Calculated properties

Crystal  Symmetry  Case  Functional  Remark  Result
AlRh  Pm$\bar{3}$m  chemical (antisite) disorder, long-range order parameter S = 0.51, with 1 fully ordered and 0 fully disordered  PBEsol  the lattice partly rebuilt itself on relaxing; a cell changed shape, which a film might not allow; not fully relaxed  density of states at the Fermi level 0.49 states/(eV atom); energy above the perfect crystal 0.398 eV/atom
NbSi$_2$  P6$_2$22  silicon atoms randomly occupying niobium lattice sites, Nb-site fraction 17%, overall site fraction 5.8/100  PBEsol  many defects may have changed form on relaxing  density of states at the Fermi level 0.32 states/(eV atom)
VSi$_2$  P6$_2$22  random distribution of silicon vacancies, Si-site fraction 5%, overall site fraction 3.2/100  r2SCAN on PBEsol geometries  -  density of states at the Fermi level 0.47 states/(eV atom)
NiSi  Pnma  random distribution of nickel vacancies, Ni-site fraction 24%, overall site fraction 12.0/100  PBEsol  a cell changed shape, which a film might not allow  density of states at the Fermi level 0.30 states/(eV atom)
amorphous Al8Mo3  -  melt-quenched  PBEsol  a learned potential made the glass  density of states at the Fermi level 0.45 states/(eV atom); energy above the C2/m crystal 0.273 eV/atom
TiSi$_2$  Fddd  suspended (001)-oriented film, 1.7 nm in thickness,, a < b < c, 8 atomic layers thick, ordered H adlayer on the top surface at 5.1 atoms/nm²  r²SCAN  -  density of states at the Fermi level (per atom of the conductor) 0.370 states/(eV atom)
Mo  Im$\bar{3}$m  suspended (111)-oriented film, 1.82 nm in thickness,, thickness of 20 atomic planes  PBEsol + non-self-consistent spin-orbit coupling on rescaled r2SCAN geometries  -  density of states at the Fermi level 0.552 states/(eV atom)
AlRu  Pm$\bar{3}$m  randomly distributed C interstitials, 2.8 defects per 100 lattice sites  PBEsol  -  density of states at the Fermi level 0.71 states/(eV atom)
Pt  Fm$\bar{3}$m  suspended (111)-oriented film, 0.45 nm in thickness,, thickness of 2 atomic planes  RPBE on rescaled PBEsol geometries  -  density of states at the Fermi level 2.62 states/(eV atom)
YAl$_2$  Fd$\bar{3}$m  aluminum atoms randomly occupying yttrium lattice sites, Y-site fraction 18%, overall site fraction 5.9/100  PBEsol  -  density of states at the Fermi level 0.57 states/(eV atom)
TaC  Fm-3m  randomly placed W atoms on Ta sites, 2.9 per 100 lattice sites, or 6% of the Ta sites  r2SCAN on PBEsol geometries  -  density of states at the Fermi level 0.31 states/(eV atom)
Cu  Fm-3m  free-standing 3.92 nm thick (111) film, 19 atomic layers  RPBE on rescaled r2SCAN geometries  -  density of states at the Fermi level 0.315 states/(eV atom)
W  Im$\bar{3}$m  suspended (110)-oriented film, 0.67 nm in thickness,, thickness: 3 atomic layers, adsorbate: Cl (ordered, top side only), coverage: 7 atoms/nm²  r²SCAN  -  density of states at the Fermi level (per atom of the conductor) 0.788 states/(eV atom)
Co  Fm$\bar{3}$m  suspended (110)-oriented film, 0.49 nm in thickness,, thickness of 4 atomic planes  r2SCAN on rescaled PBEsol geometries  -  density of states at the Fermi level 1.15 states/(eV atom)
AlNi  Pm$\bar{3}$m  suspended (110)-oriented film, 1.82 nm in thickness,, thickness: 9 atomic layers, adsorbate: F (ordered, top side only), coverage: 8.6 atoms/nm²  RPBE on rescaled r2SCAN geometries  -  density of states at the Fermi level (per atom of the conductor) 0.467 states/(eV atom)
Ru  P6$_3$/mmc  suspended (0001)-oriented film, 0.64 nm in thickness,, thickness of 3 atomic planes  r²SCAN  -  density of states at the Fermi level 0.922 states/(eV atom)
OsSi  Pm$\bar{3}$m  random distribution of silicon vacancies, Si-site fraction 12%, overall site fraction 6.1/100  PBEsol  -  density of states at the Fermi level 0.47 states/(eV atom)
Rh  Fm$\bar{3}$m  suspended (111)-oriented film, 0.44 nm in thickness,, thickness of 2 atomic planes  r²SCAN  the relaxation wasn't fully converged; magnetic here, unlike the bulk, perhaps spuriously; its moments are unsure; another spin state competes  density of states at the Fermi level 1.66 states/(eV atom)
TiN  Fm$\bar{3}$m  suspended (110)-oriented film, 1.2 nm in thickness,, thickness of 8 atomic planes  r²SCAN  -  density of states at the Fermi level 0.479 states/(eV atom)
CoSi$_2$  Fm$\bar{3}$m  boron atoms randomly occupying silicon lattice sites, Si-site fraction 9%, overall site fraction 5.8/100  r2SCAN on PBEsol geometries  many defects may have changed form on relaxing  density of states at the Fermi level 0.30 states/(eV atom)
NiSi2  Fm-3m  free-standing 0.62 nm thick (111) film, 6 atomic layers, both faces Si-terminated and cut 0.78 Å above the next Ni layer  PBEsol on rescaled r2SCAN geometries  a slightly lower magnetic state may exist  density of states at the Fermi level 0.713 states/(eV atom)
Al3Sc  Pm-3m  randomly placed Sc vacancies, 5.8 per 100 lattice sites, or 23% of the Sc sites  PBEsol  -  density of states at the Fermi level 0.32 states/(eV atom)
PtAl  P213  free-standing 0.34 nm thick (110) film, 6 atomic layers, both faces Al-terminated and cut 0.65 Å above the next Al/Pt layer  PBEsol on rescaled r2SCAN geometries  -  density of states at the Fermi level 0.521 states/(eV atom)
Au  Fm$\bar{3}$m  isolated [100] nanowire with a diameter of 0.57 nm, made, 6-atom repeat unit  PBEsol on rescaled r2SCAN geometries  partly reconstructed from the ideal cut  density of states at the Fermi level 0.220 states/(eV atom)
TiSi  Pnma  isolated [010] nanowire with a diameter of 0.56 nm, made, 6 atoms per unit cell, composition Ti$_3$Si$_3$  RPBE on rescaled r2SCAN geometries  -  density of states at the Fermi level 0.627 states/(eV atom)
CoSi  P213  randomly placed Si vacancies, 12.0 per 100 lattice sites, or 24% of the Si sites, begun with parallel moments  LDA on PBEsol geometries  -  density of states at the Fermi level 0.81 states/(eV atom)
ZrSi$_2$  Cmcm  randomly distributed O interstitials, 11.8 defects per 100 lattice sites  LDA on PBEsol geometries  -  density of states at the Fermi level 0.27 states/(eV atom)
MoSi$_2$  I4/mmm  suspended (001)-oriented film, 1.17 nm in thickness,, 9-atomic-layer slab, Si-terminated on both sides, unrelaxed spacing of 1.29 Å to the subsurface Mo layer, ordered O adlayer of 9.7 atoms/nm² on the top surface  RPBE on rescaled r2SCAN geometries  partly reconstructed from the ideal cut  density of states at the Fermi level (per atom of the conductor) 0.243 states/(eV atom)
Mo$_2$N  I4$_1$/amd  hydrogen atoms randomly occupying nitrogen lattice sites, N-site fraction 9%, overall site fraction 3.1/100  PBEsol  the perfect host distorts too; even the perfect host changes shape in PBEsol, so it may not keep this structure  density of states at the Fermi level 0.56 states/(eV atom)